Calculated properties

rev-vdW-DF2 predicts that the transition state for diffusion of F into the Si-terminated tetragonal MoSi2(112) surface (the most weakly bound atom of an adsorbed layer of 4.8 F atoms/nm² (4 per cell), with the others left on the surface, between its most stable site on the surface and that up to 2.15 Å deep) (remark: the highest saddle may be that of a move along the surface; the saddle leads to a state with a displaced host atom) has a lower of the two F vibrational frequencies perpendicular to the path (host atoms fixed) of 53 1/cm and a frozen-host vibration frequency of the fluorine atom for the harder of its two modes transverse to the path of 418 1/cm.
DFT (r2SCAN) predicts that an O vacancy with added 2 F near the interface of amorphous HfO2 on amorphous In3GaZn2O8 (2.9 Å into the amorphous In3GaZn2O8 from interface 1) (remark: one site in one model; includes a wider rearrangement of the stack; a lower structure may be missing; its depth differs with its charge; not checked against measurements) has an Eb (positive = bound) vs. 2 isolated interstitial F atoms 5.4 Å into a-In3GaZn2O8, EF at the VBM of a-In3GaZn2O8 of 2.99 eV.
LAK on r2SCAN geometries gives an O atom (bonded to 4 In at 2.12 to 2.33 Å) in amorphous In-Ga oxide (In:Ga = 2:1) (defect-free, quenched sample 8) (remark: such values missed their lab check; a learned potential made the glass) an oxygen-17 quadrupolar coupling C_Q of 1.70 MHz.
r2SCAN on PBEsol geometries predicts that Nb_W at the 71° mixed 1/2⟨111⟩ dislocation in W in Im-3m, #229 (Burgers vector 1/2⟨111⟩, line along ⟨111⟩, glide plane (110), one defect per 8.2 Å of line) (remark: this method missed its lab check) has a defect–dislocation binding energy, positive for attraction of 0.37 eV.
optB86b-vdW gives a 4-layer GaSe slab stacked AbbA BaaB AccA CaaC from bottom to top (sites lettered from the bottom, anions in capitals) (remark: not checked against measurements; sensitive to the choice of valence shells) a separation of the closest atomic planes of layers 1 and 2 (numbered bottom to top) of 3.254 angstrom, a separation of the closest atomic planes of layers 2 and 3 (numbered bottom to top) of 3.208 angstrom and a separation of the closest atomic planes of layers 3 and 4 (numbered bottom to top) of 3.253 angstrom.
RPBE//rev-vdW-DF2 gives the reaction Ni(CH2CHCH2)2* → Ni(CH2CHCH2)(CH2CHCH)* + H* on Ni-terminated δ-Ni2Si(100) (axes b < a < c) precovered with 5.7 Cl per nm² (1.05 nm² cell) an apparent activation barrier, referenced to the gas-phase reactant of 1.78 eV.
DFT-PBEsol predicts that the step running along the [3-31] direction on the (110) facet of WSi2 (C11b structure, unreconstructed, one layer high) (remark: the same calculation in r2SCAN+rVV10 missed its lab check) has an isolated-ledge energy per unit length extrapolated from vicinal surfaces with 3.4–10.2 Å wide terraces of 132.0 meV/Å.
ωB97M-V/SMD//B3LYP-D4 with 12 explicit outer waters and a learned potential's vibrations gives the aqueous conversion of [Zn(CH2N5)2(OH)(H2O)]⁻ (tetrahedral, singlet, ligand bound by 2 ring N) to [Zn(CH2N5)2(OH)(H2O)2]⁻ (trigonal bipyramidal, singlet, ligand bound by 2 ring N) (balanced by liquid water; ligand, in any protonation state: 5-aminotetrazolate) (remark: not checked against measurements; unsure by about 10 kJ/mol) a ΔG°(25 °C) of 7.0 kJ/mol.
HSE06 on r2SCAN geometries gives a Ga atom (bonded to 4 O; 3.97 Å from the defect) at interstitial H (charge -1; as a hydroxyl; nearest metals Ga at 2.4 Å, Zn at 2.5 Å, Zn at 3.1 Å, Ga at 3.1 Å and Zn at 3.2 Å) in amorphous Ga-Zn oxide (Ga:Zn = 2:1) (remark: such values missed their lab check; a learned potential made the glass; it may ionize in a larger cell; metals trap two of the electrons) a ⁷¹Ga quadrupolar coupling constant C_Q of 21.0 MHz.
PBEsol on HSE06 geometries predicts that a Cl–Mg defect pair (Cl(O)–Mg(Zr)) in monoclinic ZrO2 in P2_1/c, #14 (charge -2, spin 1/2, on the O site with 3 Zr at a mean 2.09 Å, about C1 symmetry, nucleus: Mg with 5 O at 1.97 to 2.25 Å and 1 Cl at 2.35 Å, part of the defect, 4.63 Å from the atom with the most spin) has a CQ(²⁵Mg) of -5.15 MHz and a site spin magnetisation (Voronoi-cell integration) of 0.000 electrons.
DFT (r2SCAN) predicts that Al3Ir in P6_3/mmc, #194 (Na3As-type structure, in shear on (01-10) along [2-1-10], other stresses relaxed) has a separation of the iridium–aluminum neighbours most extended by the load when sheared to 0% strain of 2.793 angstrom, a separation of the iridium–aluminum neighbours most extended by the load when sheared to 1.4% strain of 2.819 angstrom, a separation of the iridium–aluminum neighbours most extended by the load when sheared to 3.5% strain of 2.859 angstrom, a separation of the iridium–aluminum neighbours most extended by the load when sheared to 7% strain of 2.937 angstrom, a separation of the iridium–aluminum neighbours most extended by the load when sheared to 10.5% strain of 3.047 angstrom and a separation of the iridium–aluminum neighbours most extended by the load when sheared to 14% strain of 3.149 angstrom.
r2SCAN molecular dynamics predicts that one impact of a neutral 25 eV Ar atom on hydroxylated α-Al2O3(0001), with 15.3 bridging OH per nm² (incident along the normal, on a line that passes 1.44 Å from H 0.8 Å above the top and 0.95 Å from O at the top, slab at 0 K, depths below the host's highest atom, negative above it) (remark: one trajectory, not a mean) has a projectile depth after 37.4 fs of -0.25 angstrom, a projectile depth after 52.4 fs of 0.35 angstrom, a projectile depth after 128 fs of 0.21 angstrom, a projectile depth after 168.7 fs of -1.02 angstrom, a projectile depth after 197 fs of -2.23 angstrom and a projectile depth after 224.6 fs of -3.52 angstrom.
r2SCAN+rVV10//rev-vdW-DF2 gives the reaction Co(tmeda)Cl2* → Co(tmeda)Cl* + Cl* on Si-terminated CoSi2(111) precovered with 8.1 Cl per nm² (1.49 nm² cell, tmeda: tetramethylethylenediamine) (remark: the same calculation in rev-vdW-DF2 missed its lab check on clean surfaces' barriers; the surface itself rearranges; the barrier may be far too high, as the path may not begin at the reactant's lowest pose; only an estimate, as no saddle converged) a reaction barrier measured from the adsorbed reactant of 2.12 eV.
r2SCAN+rVV10 on rev-vdW-DF2 geometries gives an ordered monolayer of the carboxylic acid C7H5F9O2 (R-COOH → RCOO* + H*, R = 1H,1H,2H,2H-perfluorohexyl, H* on a surface anion) on adsorbate-free monoclinic HfO2(001) surface (1.9 molecules per nm², 1 per cell) (remark: not checked against measurements; the surface may rebuild to a lower form; includes a rearrangement of the surface) a monolayer formation energy per molecule from the uncoated substrate and the vapor (negative values favorable) of -3.73 eV.
hybrid DFT (HSE06) gives substitutional gallium (Ga_Hf) near the interface in an amorphous HfO2-on-InGa3Zn2O8 stack, both layers amorphous (5.8 Å into the amorphous HfO2 from interface 2, at a site bonded to 7 O) (remark: one site in one model) a total spin magnetic moment (q = +1) of 0.00 μ_B, a nearest-neighbor distance of the Ga atom, to O, charge state +1 of 1.890 angstrom and an IAO atomic charge of Ga for the defect in charge state +1 of 1.04 e.
binary-encounter-Bethe (BEB) theory on G0W0 levels//ωB97X-D3(BJ) predicts that gaseous AsO2Br (name: bromodioxoarsenic) (remark: not checked against measurements) has a Maxwellian EII rate coefficient at kT_e = 2 eV of 1.3e-16 m³/s, a Maxwellian EII rate coefficient at kT_e = 3 eV of 1.4e-15 m³/s, a Maxwellian EII rate coefficient at kT_e = 5 eV of 1.1e-14 m³/s and a Maxwellian EII rate coefficient at kT_e = 10 eV of 6.2e-14 m³/s.
PBE0-D3(BJ)/SMD//B3LYP-D4 with no outer waters gives the aqueous equilibrium [Cu(H2O)6]²⁺ + C5H10NO2S⁻ ⇌ [Cu(C5H10NO2S)(H2O)3]⁺ + 3 H2O (ligand, in any protonation state: L-methioninate) (remark: the same calculation in ωB97M-V/SMD missed its lab check; the method's mean absolute error on like measurements is 10.0 log units) a binding constant expressed as log10 K at 25 °C of 22.7.
r2SCAN ΔSCF on r2SCAN+rVV10 geometries gives an In atom (in C6H18ClInSbSi2; bonded to Cl and Sb, and to 2 O of the surface) of the adsorbed product of the step O-InCl2* + Sb(SiMe3)3 → O-InCl(Sb(SiMe3)2)* + SiMe3Cl (earlier: InCl3 monomer binds at O-H and loses Cl as HCl) on α-cristobalite SiO2(101) surface with 4.9 single silanol groups per nm² (coverage 0.61 per nm²) (remark: its lab check passed, but had no case like this; its calibration, in a metal, may not carry over; the product may have lower forms; less sure, as electrons probably drifted into a level that the hole pulls down) an In 3d5/2 BE (vs. E_vac of the adsorbate-free surface, one-point calibration to experiment) of 450.79 eV.
optB88-vdW//rev-vdW-DF2 predicts that SiCl4* scission to SiCl3* + Cl* on Si-terminated RhSi (011) (MnP structure type, axis convention b < a < c) precovered by 10.1 F nm⁻² (1.58 nm² cell) (remark: the same calculation in rev-vdW-DF2 missed its lab check on clean surfaces' barriers; the surface itself rearranges; the layer rearranges into a lower form than its reference; the layer has a lower arrangement that the search missed; the saddle has no imaginary mode on a rigid slab; counts from the reactant's rearranged layer; the top may be too high, as its layer is in a higher form than the reactant's; may include a further rebuilding of the surface; the saddle is mainly another motion than the bond's breaking) has a reaction barrier measured from the adsorbed reactant of 2.06 eV.
hybrid DFT (HSE06) predicts that Co replacing Si (Co(Si)) in zinc-blende SiGe (an ordered alloy, charge -2, spin 3/2, about Td symmetry, nucleus: Si with 4 Ge at 2.39 to 2.40 Å, 7.86 Å from the atom with the most spin, mean of 12 alike) (remark: the isotropic part lacks core polarization) has a weakest principal silicon-29 hyperfine coupling of -1.25 MHz, a median-magnitude eigenvalue of A(²⁹Si) of -1.29 MHz and a ²⁹Si principal hyperfine coupling constant of largest magnitude of -1.92 MHz.
optB88-vdW//rev-vdW-DF2 gives SiCl4* dissociating into SiCl3* and Cl* on Ru/Si-terminated RuSi (CsCl type) (110) precovered with 16.5 Ru per square nanometre (0.97 nm² cell) (remark: the same calculation in rev-vdW-DF2 missed its lab check on clean surfaces' barriers; the program warned about an electronic state; the saddle is mainly another motion than the bond's breaking; DFT didn't follow the whole path; further bonds break past the saddle) a reaction barrier measured from the adsorbed reactant of 0.09 eV and an apparent activation barrier, referenced to the gas-phase reactant of -0.66 eV.
r2SCAN+rVV10 on rescaled r2SCAN geometries gives a C interstitial (C(i)) in NbSi2 in P6_222, #180 (under 1 bar each of CH4 and H2, if no compound forms) (remark: not checked against measurements) a common logarithm of the equilibrium C-to-host atom ratio in solid solution at 100 °C of -43.5, a common logarithm of the equilibrium C-to-host atom ratio in solid solution at 400 °C of -21.8 and a common logarithm of the equilibrium C-to-host atom ratio in solid solution at 800 °C of -11.6.
HSE06 on r2SCAN geometries predicts that an O atom (bonded to 3 In and 1 Zn; 3.38 Å from the defect) at interstitial H (charge +1; as a hydroxyl; nearest metals Zn at 2.5 Å, In at 2.6 Å, In at 2.7 Å, In at 3.1 Å and Zn at 3.1 Å) in amorphous In-Zn oxide (In:Zn = 2:1) (remark: such values missed their lab check; a learned potential made the glass; includes a lasting rearrangement of the glass) has an oxygen-17 quadrupolar coupling C_Q of 2.95 MHz.
PBEsol ΔSCF on r2SCAN+rVV10 geometries predicts that an O atom (bonded to Si of the surface; accepting an H bond from N) of reacted O3 (split into OH (with H from the slab, on Si), O (on Si) and O (on N)) on β-Si3N4(0001) with 6.0 Si-H and 6.0 NH per nm² (coverage 0.67 per nm²) (remark: its lab check passed, but had no case like this; other products may be lower; less sure, as electrons probably drifted into a level that the hole pulls down) has an O 1s BE (vs. E_vac of the adsorbate-free surface, one-point calibration to experiment) of 533.51 eV.
DFT-PBEsol gives planar-constrained hexagonal h-AlN doped with Si on 6.25% of cation sites and charge-balanced by 2.08% cation vacancies (clamped to the wurtzite phase's (0001) plane at +1% biaxial strain, one quasi-random Al44Si3N48 cell) (remark: not checked against measurements) a film energy relative to the wurtzite-type film of 302.1 meV per formula unit.
DFT-PBEsol gives Zn diffusion along the Σ17 (410)[001] symmetric tilt grain boundary in fcc Cu (remark: the same calculation in r2SCAN missed its lab check) a total activation energy for diffusion along [001] of 0.67 eV and a total activation energy for diffusion along [1-40] of 1.37 eV.
hybrid DFT (HSE06) predicts that a Mg–P defect pair (Mg(Ga)–P(N)) in wurtzite GaN in P6_3mc, #186 (in its lowest form at each charge) (remark: not checked against measurements) has a hydrostatic strain-induced shift in formation energy for charge state q = 0 at ΔV/V = -1.5% of 305 meV, a hydrostatic strain-induced shift in formation energy for charge state q = 0 at ΔV/V = +1.5% of -300 meV, a ΔE_form (-2% biaxial strain, (001) plane, q = 0) of 861 meV, a ΔE_form (+2% biaxial strain, (001) plane, q = 0) of -831 meV, a ΔE^f (q = 0, σ ∥ [100], ε = -1%) of 142 meV and a ΔE^f (q = 0, σ ∥ [100], ε = +1%) of -145 meV.
hybrid DFT (HSE06) predicts that a silicon monovacancy near the interface of SiO2 with the (111) face of silicon (0.9 Å into the Si from interface 1, at a site bonded to 1 O + 3 Si) (remark: one site in one model; shallow levels aren't counted; includes a wider rearrangement of the stack; the carrier is trapped on other atoms nearby; its rebonding leaves an atom further out short of a bond; a broken-symmetry spin state) has a ground-state charge state in the p-type limit (EF at the Si VBM) of 0.00 e.
PBEsol on HSE06 geometries gives C replacing O (C(O)) in hexagonal La2O3 (charge 0, spin 1, on the O site with 6 La at a mean 2.73 Å, about C2h symmetry, nucleus: O with 4 La at 2.36 to 2.43 Å, 4.6 Å from the atom with the most spin, mean of 4 alike) an a_iso(¹⁷O) of -0.43 MHz, an axial component of the ¹⁷O hyperfine tensor, (A∥ − A_iso)/2 of -0.34 MHz, an oxygen-17 quadrupole coupling constant (QCC) of -0.52 MHz and a site spin magnetisation (Voronoi-cell integration) of 0.004 electrons.
LAK on r2SCAN geometries gives a Ga atom (bonded to 5 O at 1.92 to 2.03 Å) in amorphous indium gallium oxide with an atomic In:Ga ratio of 1:5 (defect-free, quenched sample 6) (remark: such values missed their lab check; a learned potential made the glass; the sign means little, as η is near 1) a ⁷¹Ga quadrupolar coupling constant C_Q of 16.7 MHz.
ωB97M-V/SMD//B3LYP-D4 gives the aqueous GeH2(SiH3)-SiH3 + F⁻ reaction (Ge–Si cleavage, SiGe cluster model) (2 further explicit waters, etchant at 1 mol/L, direct path with no adduct) (remark: this method missed its lab check; the change with temperature is unreliable; ωB97M-V's barriers for Ge and SiGe are far above those from measured etch rates) an effective activation Gibbs energy at 80 °C (maximum rise above the lowest preceding minimum, reactants included) of 161.1 kJ/mol and a log10 of the Eyring rate constant per bond (s⁻¹) at 80 °C and 1 M etchant of -11.0.
DFT (r2SCAN) predicts that H_i at the 90° As-core Shockley partial in AlAs in F-43m, #216 (Burgers vector 1/6⟨112⟩, line along ⟨110⟩, glide plane (111), core structure: glide set, with the double-period reconstruction, one defect per 16.1 Å of line) has a distance between hydrogen and its closest atom in the bulk, charge -1 of 1.85 angstrom and a Löwdin partial charge of H in the bulk for the -1 charge state of -0.24 e.